DFT results

HSEsol gives a sheet of WSe2 an electron affinity χ of 3.32 eV.

GGA-PBE predicts that NaICl2 in R-3m (remark: without LO-TO splitting) has a highest optical phonon frequency at Γ of 236 cm^-1.

GGA-PBE gives a sheet of HfTiSe2Te2 (+2% biaxial strain in its plane) a mean distance to the closest neighbouring atom of 2.685 Å, a height difference Δz between the highest and lowest atoms of 3.282 Å, a shortest center-to-vertex distance in the Se coordination polyhedron of 2.589 Å and a largest Se–ligand distance in the first coordination shell of 2.660 Å.

SevenNet-0 (machine-learned potential) predicts that Co5Cu3 in Fmm2 has an atomic volume of 11.4 A^3/atom.

r²SCAN gives Sc5In2N7 in C2/m (ε_biax = -1.5% in the (001) plane) an atomic volume of 11.6 A^3/atom.

As measured, TiO2 (rutile, P42/mnm) has a formation enthalpy of -930 kJ/mol. revPBE predicts that titanium dioxide in P3_121 has a heat of formation of -3.04 eV per atom.

PET-OMat-S (machine-learned potential) gives cubic CsSnBr3 in Pm-3m an atomic volume of 41.1 A^3/atom.

SevenNet-l3i5 (machine-learned potential) predicts that WGeSi in Amm2 (-1% uniaxial strain along [010]) has a ΔE vs. the undeformed cell of 1.400 meV/atom and a tension-positive uniaxial stress of -3.135 GPa.